## Y₃CoNi₂Al₃ intermetallic (P6̄2m)
DFT (PBEsol) results
formation energy: -0.55 eV per atom

## Ir/InGaAs₂ (110) stack
r2SCAN meta-GGA results
interface energy: 0.937 J/m²

## Hg0.25Cd0.75Te/CdTe on CdTe(001)
HSE06 + SOC results
electron barrier from the first layer into the second: 0.325 eV
hole barrier from the first layer into the second: 0.136 eV
calculated first layer's gap: 0.805 eV
calculated second layer's gap: 1.27 eV

## cubic TaC (100) on tetragonal TiAl₃ (001), coincidence cell 2
r²SCAN+rVV10 results
work of separation: 2.79 J/m²
shortest distance across: 2.15 Å
contact potential: -0.705 eV

## TiN/CdSe (0001) stack
r²SCAN with HSE06 band edges results
remark: this method failed a lab check: a barrier's change between two contacts on one III–V crystal; this method failed a lab check: a barrier's change between two nitrides or other such compounds on Si or Ge
electron barrier: -0.249 eV
hole barrier: 1.66 eV

## beta-NaFeO2-type cadmium germanium nitride
r2SCAN meta-GGA results
net magnetic moment: 0.00 μB per atom

## Dy/BP (110) stack
r2SCAN meta-GGA results
interface energy: -1.92 J/m²

## trigonal GeO₂ (101̄0) on hexagonal WS₂ (0001)
r²SCAN+rVV10 results
shortest distance across: 2.58 Å

## CoAl (110) on top of Si-ended Ti₃SiC₂ (0001)
r²SCAN+rVV10 results
work of separation: 3.91 J/m²
work of adhesion (at most twice the metal's surface energy): 3.91 J/m²
contact angle: 62.4 degrees
spacing: 1.80 Å

## tetragonal HfSiS (001)/rhombohedral Al₂O₃ (011̄2) interface
r²SCAN+rVV10 with HSE06 band edges results
remark: this method failed a lab check: a barrier's change between two metals on one substrate
electron barrier: 4.68 eV
hole barrier: 3.51 eV

## fcc Ac (111) on α-B₆O (101̄1), coincidence cell 2
r²SCAN+rVV10 results
shortest distance across: 2.43 Å
interface dipole: -1.97 eV

## YCu₄Ga intermetallic (Cmmm)
r2SCAN meta-GGA results
shear modulus: 54 GPa
Young's modulus: 141 GPa